Simulation summary

## calcite-type gallium borate(10-14) surface [R-3c, No. 167]
r2SCAN results
VBM depth below vacuum: 7.77 eV

## Cu3K3SeS2 [Cmcm, No. 63]
an independent-particle absorption spectrum (r2SCAN+rVV10, shifted to HSE06's gap) results
calculated blueshift of the optical absorption onset from the electronic band gap: 0.01 eV
birefringence Δn at 589 nm: 0.536
real part of the complex refractive index at 589 nm: 2.46

## Be4RuSi [F-43m, No. 216], temperature: 300
Boltzmann equation in PET-MAD, on a structure that the potential relaxed and DFT didn't results
remark: without scattering by electrons
mean lattice thermal conductivity κL at 300 K (BTE, machine learning potential): 19.57 W/(m·K)
lattice thermal conductivity along the most conductive direction at 300 K from the Boltzmann transport equation with a machine-learned potential: 19.57 W/(m·K)
phonon thermal conductivity κph in the direction where it is lowest, from the Boltzmann equation with an ML potential at 300 K: 19.57 W/(m·K)
lattice thermal conductivity anisotropy ratio κ_max/κ_min at 300 K (BTE, machine-learned potential): 1.00
direction-averaged LTC in the isotopically pure limit at 300 K (MLP-based phonon BTE): 20.37 W/(m·K)
a-axis lattice thermal conductivity at 300 K (BTE, machine-learned potential): 19.57 W/(m·K)

## AgCu7P16 [P1, No. 1], temperature: 600, bands: hse06, carriers: holes, doping: 19
phonons at Γ and the response to a field (r2SCAN) results
εs (AMSET input): 14.9
effective polar-optical-phonon (POP) energy: 17 meV